First-principles data

With hybrid DFT (HSE06), we obtain for Y substituting for Sr (14-fold site) in Ba2Sr3InGa5 (P-6m2) (1 in 12) a substitution energy of -0.05 eV.
With WC, we obtain for Nb substituting for Zr (13-fold site) in Zr3AgZn2 (P4/mmm) (1 in 12) (remark: doubtful: it includes the strain energy of another functional's geometry) a substitution energy of 0.53 eV.
With PET-OMat-S+D3(BJ) (machine-learned potential), we obtain for a Te atom occupying an As lattice site (Te_{As}) (site 1 of 2) in AsIn3PSb (Pm, No. 6) (1 in 4) a substitution energy of -0.03 eV.
Calculations on a Pb atom occupying a Ge lattice site (Pb_{Ge}) in As3Be2Ge2P (C2, No. 5) (1 in 8) with hybrid DFT (HSE06) (remark: doubtful: it includes the strain energy of another functional's geometry) yield a substitution energy of 1.07 eV.
Calculations on a Hg atom occupying a Zn lattice site (Hg_{Zn}) in Cu2ZnZr2 (P4/mbm, No. 127) (1 in 6) with PET-OMat-S (machine-learned potential) yield a substitution energy of 0.01 eV.
With SG4, we obtain for an Au atom occupying a Pd lattice site (Au_{Pd}) (site 2 of 4) in BiCu2Pd9 (P4/mmm, No. 123) (1 in 18) a substitution energy of -0.12 eV.
With r²SCAN+D3(BJ), we obtain for Se substituting for S (site 1 of 2) in BaCu2SnS4 (P3121) (1 in 12) a substitution energy of 0.36 eV.
Calculations on Fe substituting for Rh (site 2 of 2) in RhSi3As2 (P1) (1 in 6) with DFT (PBEsol) (remark: doubtful) yield a substitution energy of 1.45 eV.
Calculations on an Al atom occupying a Si lattice site (Al_{Si}) in BaSi2 (P4332, No. 212) (1 in 32) with DFT (PBEsol) yield a substitution energy of 0.47 eV.
Calculations on a S atom occupying an O lattice site (S_{O}) in Ca4IrO6 (R-3c, No. 167) (1 in 24) with SevenNet-l3i5+D3(BJ) (machine-learned potential) yield a substitution energy of 2.58 eV.
With hybrid DFT (HSE06), we obtain for a Hg atom occupying a Zn lattice site (Hg_{Zn}) (next to 2 Au, 6 Mg and 2 Zn) in Au2Mg3Zn4 (C2/m, No. 12) (1 in 16) (remark: doubtful: it includes the strain energy of another functional's geometry) a substitution energy of -0.04 eV.
Calculations on Te substituting for P in Sr2Pd4PSb3 (P-4m2) (1 in 4) with DFT (PBEsol) yield a substitution energy of -0.34 eV.
With HSE06+D3(BJ), we obtain for an As atom occupying a S lattice site (As_{S}) (site 1 of 7) in S7SeSn2Ta2 (P3m1, No. 156) (1 in 28) a substitution energy of 2.20 eV.
Calculations on a Si atom occupying a Ga lattice site (Si_{Ga}) (site 2 of 2) in Al3As6BGa2 (Pm, No. 6) (1 in 4) with DFT (PBEsol) (remark: doubtful) yield a substitution energy of 1.10 eV.
Calculations on Pb substituting for Al (site 2 of 2) in Fe4Al3Ge (P4/mmm) (1 in 12) with DFT (r2SCAN) (remark: doubtful: it relaxed to a cell whose proportions differ from the given one's by over 8%) yield a substitution energy of 1.95 eV.
Calculations on Cd substituting for Ga (site 1 of 8) in Ga8TeSe4S3 (P3m1) (1 in 24) with r²SCAN+D3(BJ) yield a substitution energy of 0.78 eV.